## PbSn3Se4 (space group Cmmm), S on the Se site (next to 1 Pb and 5 Sn), sublattice concentration 1/16
DFT-LDA results
remark: doubtful: the cells may differ in a second way, such as a distortion that only some of them made, so their differences needn't come from the stated change
theoretical HOMO-LUMO energy gap ΔEHL: 0.141 eV

## ScPdNi4 (space group F-43m), neutral Sc vacancy, 24-atom cell
DFT-LDA results
density of states within about 0.4 eV of the Fermi energy: 1.528 states/eV per atom

## ZrTi4Ir (space group C2/m), (010) surface, 9.0 Å film
r2SCAN+SOC results
WF: 4.16 eV

## MoTlOI4 (space group P1)
N12 results
remark: not the ground state; doubtful: the moment doesn't fit the electron count, so bands are partly filled on this k-mesh
maximum local spin moment: 0.647 μB

## PtNi5 (space group P4/mmm), (101) slab, 12.5 Å thick
HSE06 hybrid DFT results
remark: doubtful: it includes the strain energy of another functional's geometry
specific surface energy: 1.22 J/m^2

## CdSnGeO5 (space group C2/c), neutral missing Sn atom, 32 atoms per supercell
PBEsol+D3(BJ) results
total spin magnetic moment of the cell: 4 μB
maximum local spin moment: 0.872 μB

## Pt2B (space group Fddd), (010) surface, 4.3 Å film
MS1 results
remark: doubtful: it includes the strain energy of another functional's geometry
specific surface energy: 1.78 J/m^2

## K2AgCoH6 (space group P-3m1)
HSE06 hybrid DFT results
theoretical direct gap Eg,dir: 3.392 eV
direction-averaged hole mass mh (harmonic mean): 1.413 mₑ

## CdS (cadmium sulfide) (space group Cm)
HSE06 hybrid DFT results
theoretical bandgap: 2.17 eV
measured: CdS (phase not stated): band gap 2.4 eV (bulk crystal)

## Zn2SiF8 (space group C2/m), (001) surface, 8.5 Å film
AM05 results
remark: doubtful: it includes the strain energy of another functional's geometry
specific surface energy: 0.20 J/m^2

## CsSnF3 (cesium tin fluoride) (space group Pnma), (010) slab, 4.5 Å thick
GGA-PBEsol results
mean NN distance: 2.213 Å
slab thickness d between the centres of the outermost atoms: 2.789 Å
minimum distance between any two atoms: 2.048 Å

## Si4C3Ge (space group Amm2), neutral Si vacancy (next to 2 C), 32-atom cell, from the pure elements
vdW-DF-cx results
remark: doubtful: it includes the strain energy of another functional's geometry
ΔEf: -0.13 eV

## Ti6PdIn (space group Pm-3), Pt on the Pd site, sublattice concentration 1/4
r2SCAN-L results
remark: doubtful: it includes the strain energy of another functional's geometry
substitutional energy: -1.27 eV

## Rb3GaF6 (space group P-1), Co substituting for Ga, 1 in 4
r2SCAN meta-GGA results
unit cell dimension a: 6.248 Å
cell parameter along the b axis: 6.246 Å
unit cell dimension c: 6.429 Å
⟨d⟩ from the doped site to its 6 NNs: 1.923 Å
per-atom volume change ΔV/V0: 0.158 %

## La2AuZn4Al3 (space group P-4m2), neutral Au-on-Zn antisite defect (site 1 of 3), 30-atom cell, chemical potentials of the pure elements
SevenNet-l3i5 (machine-learned potential) results
ΔEf: -0.74 eV

## AgCu2Al4 (space group I4mm), (100) surface, 5.5 Å film
GGA-PBEsol results
remark: doubtful: the cells may differ in a second way, such as a distortion that only some of them made, so their differences needn't come from the stated change
WF: 4.07 eV